## orthorhombic AlRhTa2O8 [#44]
PBEsol results
average distance d_avg from Al to the 6 nearest atoms: 1.919 Å